Computed values

transition-state theory on ωB97M-V//r2SCAN+rVV10 run on a-HfO2 slab with 6.7 surface OH per nm², reaction O-[C3H9Si]* + HfCpCl3 → O-Hf(C5H5)Cl2* + [C3H9Si]Cl (HfCpCl3 = trichloro(cyclopentadienyl)hafnium) at a full inhibitor layer of (dimethylamino)trimethylsilane (bound by SiMe3(NMe2) + H* → SiC3H9* + C2H7N; 2.5 per nm²), 1.19 nm² periodic slab, gas held at 10 Pa (remark: not checked against measurements; one patch of a glass that a learned potential made; with estimated vibrations) finished: log10 of the net rate per site in s⁻¹, ignoring competing reactions (150 °C) = -19.4, log10 of the net rate per site in s⁻¹, ignoring competing reactions (250 °C) = -16.3, log10 of the net rate per site in s⁻¹, ignoring competing reactions (350 °C) = -14.2
transition-state theory on optB88-vdW//r2SCAN+rVV10 run on amorphous MoO3 with an OH density of 4.1 nm⁻², as a model of native Mo oxide, reaction C2H3O2* + H2O → AcOH + OH* at a full inhibitor layer of acetic acid (bound by AcOH + OH* → C2H3O2* + H2O; 4.1 per nm²), 1.46 nm² periodic slab, gas held at 10 Pa (remark: r2SCAN+rVV10 missed its lab check on layers' densities and losses; an upper limit; from a constrained structure, not a true saddle; one patch of a glass that a learned potential made; with estimated vibrations) finished: Arrhenius activation energy of the reaction from the adsorbed state (250 °C) = 0.53 eV, log10 of the rate constant of the reaction from the adsorbed state in s⁻¹ (250 °C) = 8.7, log10 of the reaction probability per collision (250 °C) = -3.4